Relaxed structures from a DFT study of the reaction SiH(CH3)3* → SiH(CH3)2* + CH3* on Ru(0001) precovered with 5.9 CH3 per nm²

They can include metastable forms and reference structures, such as a clean host or a free molecule. Learned potentials proposed many of the starting structures, and made any amorphous part.

A slab (C6H18Ru64), relaxed in rev-vdW-DF2 with the first 32 atoms held:
88
Lattice="10.8425 0 0 -5.4212 9.3898 0 0 0 25" pbc="T T F"
Ru 0 1.565 6
Ru 2.711 1.565 6
Ru 5.421 1.565 6
Ru 8.132 1.565 6
Ru -1.355 3.912 6
Ru 1.355 3.912 6
Ru 4.066 3.912 6
Ru 6.777 3.912 6
Ru -2.711 6.26 6
Ru 0 6.26 6
Ru 2.711 6.26 6
Ru 5.421 6.26 6
Ru -4.066 8.607 6
Ru -1.355 8.607 6
Ru 1.355 8.607 6
Ru 4.066 8.607 6
Ru 1.355 0.783 8.138
Ru 4.066 0.783 8.138
Ru 6.777 0.783 8.138
Ru 9.487 0.783 8.138
Ru 0 3.13 8.138
Ru 2.711 3.13 8.138
Ru 5.421 3.13 8.138
Ru 8.132 3.13 8.138
Ru -1.355 5.477 8.138
Ru 1.355 5.477 8.138
Ru 4.066 5.477 8.138
Ru 6.777 5.477 8.138
Ru -2.711 7.825 8.138
Ru 0 7.825 8.138
Ru 2.711 7.825 8.138
Ru 5.421 7.825 8.138
Ru -4.06 8.608 10.248
Ru 8.145 1.541 10.269
Ru -0.003 1.556 10.261
Ru 2.723 1.57 10.254
Ru 5.432 1.565 10.261
Ru -1.345 3.921 10.266
Ru 1.373 3.902 10.29
Ru 4.061 3.903 10.259
Ru 6.771 3.927 10.262
Ru -2.708 6.248 10.271
Ru 0.009 6.263 10.289
Ru 2.709 6.259 10.274
Ru 5.447 6.256 10.259
Ru -1.327 8.6 10.275
Ru 1.352 8.599 10.252
Ru 4.065 8.611 10.254
Ru 1.403 0.766 12.316
Ru 4.048 0.763 12.333
Ru 6.771 0.805 12.347
Ru -0.023 3.091 12.339
Ru 5.438 3.107 12.331
Ru 8.076 3.119 12.299
Ru -1.336 5.507 12.322
Ru 4.101 5.529 12.306
Ru 0.026 7.816 12.326
Ru 2.734 7.822 12.348
Ru 5.389 7.827 12.318
Ru -2.679 7.855 12.321
Ru 9.539 0.831 12.369
Ru 2.701 3.194 12.377
Ru 1.353 5.438 12.379
Ru 6.827 5.509 12.378
C 6.693 2.33 14.039
C 4.092 7.115 14.042
C 2.763 0.017 14.056
C -0.778 1.715 14.278
C 2.205 4.126 14.272
H -0.409 2.788 14.367
H 1.615 5.104 14.374
H 1.9 0.532 14.533
H 3.679 0.539 14.453
H 6.72 1.292 14.473
H 5.76 2.807 14.452
H 7.544 2.894 14.483
C 7.161 5.607 14.497
H 4.156 6.106 14.507
H 3.168 7.609 14.458
H 4.957 7.697 14.46
H -2.617 8.376 14.486
H -0.035 1.104 14.812
H 1.602 3.404 14.844
H 3.14 4.32 14.819
H -2.662 5.299 14.797
H 9.137 1.727 14.868
H 6.983 6.614 14.902
H 6.443 4.916 14.97
